Computed values

compound	system	method	remark	energy cost of removal at the easiest site found, with any ligands abstracted from the surface [eV]
hydroxylated m-HfO₂ (1̄11) surface, terminal OH density 2.3 nm⁻² and bridging OH density 2.3 nm⁻², following replacement of 4.6 OH nm⁻² by Br	removal of one surface atom as HfBr4(g), periodic surface cell, 1.31 nm² in area	RPBE//r2SCAN+rVV10	not checked against measurements; an upper bound	3.43
initially bare Si(100), with buckled dimers (p(2×2)), after adsorbing 5.1 HF per nm²	removal of one surface atom as SiF2(g), 1.18 nm² cell	rev-vdW-DF2//r2SCAN+rVV10	not checked against measurements; a rebuilt layer, which a real surface needn't reach; an upper bound	2.66
initially clean Al(110) after adsorption of 4.4 F atoms per nm²	removal of one surface atom as AlF(g), periodic surface cell, 0.90 nm² in area	RPBE//r2SCAN+rVV10	not checked against measurements; a rebuilt layer, which a real surface needn't reach; an upper bound	1.92
initially clean Cu(110) after adsorption of 5.6 S atoms per nm²	removal of one surface atom as Cu(g), periodic surface cell, 0.72 nm² in area	r2SCAN+rVV10	not checked against measurements; an upper bound	4.33
Si₀.₅Ge₀.₅(100) with 13.1 O atoms per nm² adsorbed onto its 2×1 phase of doubly H-occupied dimers (one H on each atom)	removal of one surface atom as GeO(g), periodic surface cell, 1.23 nm² in area	r2SCAN+rVV10	not checked against measurements; a rebuilt layer, which a real surface needn't reach; an upper bound; one random arrangement of the alloy	4.27
α-quartz SiO₂(0001) after exchange of 7.0 O/nm² for F at a F:O ratio of 2:1, starting from the bare siloxane termination	removal of one surface atom as SiF4(g), periodic surface cell, 1.44 nm² in area	rev-vdW-DF2//r2SCAN+rVV10	not checked against measurements; a rebuilt layer, which a real surface needn't reach; an upper bound	1.54
GaN(0001) with 75% of the surface Ga atoms terminated by OH and 25% by H₂O, after adsorption of 5.7 HCl/nm²	removal of one surface atom as GaCl3(g), periodic surface cell, 1.05 nm² in area	HSE06//r2SCAN+rVV10	not checked against measurements; a rebuilt layer, which a real surface needn't reach; an upper bound; the polar slab has an unscreened field; the starting surface has a lower form	2.16